Simulation summary

Calculations on Co₃CrS₄ (Cm, monoclinic) with DFT (r2SCAN) yield an electric field gradient V_zz at Cr of 1.24 ×10²¹ V/m², a η of the EFG at Cr of 0.96, a magnitude of e²qQ/h at the Cr site of 4.51 MHz and a highest nuclear quadrupole resonance frequency of chromium of 2.58 MHz.